DFT results

V2WO8 [Cm] was studied in DFT-r2SCAN, where its bulk-to-shear modulus ratio equals 1.94, its longitudinal wave velocity equals 5.79 km s⁻¹, its shear sound velocity equals 3.20 km s⁻¹, its average sound velocity equals 3.57 km s⁻¹, its Debye temp. equals 452 K and its lower limit of lattice thermal conductivity equals 1.2 W m-1 K-1.

Al2Cr4Se9 [P-3c1] was studied in DFT-r2SCAN, where its average atomic basin volume of aluminum from Bader analysis equals 5.6 Å³, its average atomic basin volume of chromium from Bader analysis equals 10.9 Å³ and its average atomic basin volume of selenium from Bader analysis equals 27.6 Å³.